Computed values

Pd (Fm-3m), Au substituting for Pd, 1 in 27 by SevenNet-l3i5 (machine-learned potential) → substitution energy E_sub -0.28 eV
ordered AlP0.5As0.5 (R3m, rhombohedral), substitutional Se on the P site (Se_P), 1 in 7 by PBE+D3(BJ) (remark: doubtful: it includes the strain energy of another functional's geometry) → substitution energy E_sub 0.72 eV
Sn4P3 (R-3m, rhombohedral), substitutional As on the P site (As_P) (site 1 of 2), 1 in 12 by PET-OMat-S (machine-learned potential) → substitution energy E_sub -0.01 eV
A15 Cr3Si, substitutional Ga on the Si site (Ga_Si), 1 in 8 by TPSS (remark: doubtful: it includes the strain energy of another functional's geometry) → substitution energy E_sub 1.24 eV
Pb3CdSe4 (R-3m), Bi substituting for Pb (site 1 of 2), 1 in 12 by DFT (PBE) (remark: doubtful: it includes the strain energy of another functional's geometry) → substitution energy E_sub 0.80 eV
ordered Sn0.75Ge0.25O2 (Immm, orthorhombic), substitutional F on the O site (F_O) (site 3 of 3), 1 in 16 by SevenNet-l3i5 (machine-learned potential) → substitution energy E_sub -0.21 eV
Si4GeC3 (P-43m, cubic), substitutional B on the Ge site (B_Ge), 1 in 4 by DFT (PBEsol) (remark: doubtful: it includes the strain energy of another functional's geometry) → substitution energy E_sub -1.97 eV
In3Ga3PAs5 (R3), Pb substituting for In (site 3 of 3), 1 in 12 by PET-OMat-S (machine-learned potential) → substitution energy E_sub 0.99 eV
TiS2, substitutional vanadium on the Ti site in a sheet, 1 in 12 by DFT (PBE) (remark: doubtful) → substitution energy E_sub 1.59 eV
γ-Si3N4 (Fd-3m), Ge substituting for Si (6-fold site), 1 in 12 by AM05 (remark: doubtful: it includes the strain energy of another functional's geometry) → substitution energy E_sub 2.93 eV
Mo4S3Se2Te3 (P3m1, trigonal), substitutional Fe on the Mo site (Fe_Mo) (site 2 of 4), 1 in 12 by PBE+D3(BJ) → substitution energy E_sub 1.71 eV
SnGe2Si3N8 (Pm, monoclinic), substitutional Al on the Si site (Al_Si) (site 2 of 3), 1 in 9 by MACE-MPA-0+D3(BJ) (machine-learned potential) → substitution energy E_sub 0.10 eV
Cd2HgS3 (Imm2, orthorhombic), substitutional In on the Cd site (In_Cd), under -0.75% of biaxial strain in the (001) plane, 1 in 10 by r2SCAN meta-GGA (remark: doubtful: it includes the strain energy of another functional's geometry) → substitution energy E_sub 0.65 eV
PbGe (P3m1), Sb substituting for Pb (site 1 of 3), 1 in 12 by DFT (PBE) (remark: doubtful: it includes the strain energy of another functional's geometry) → substitution energy E_sub 0.42 eV
ordered Ta0.75Nb0.25S2, substitutional Se on the S site (Se_S) (next to 1 Nb and 2 Ta) in a sheet, 1 in 24 by DFT (PBEsol) → substitution energy E_sub 0.42 eV
cotunnite (PbCl2) (Pnma, orthorhombic), substitutional Sn on the Pb site (Sn_Pb), 1 in 8 by PET-OMat-S (machine-learned potential) → substitution energy E_sub 0.46 eV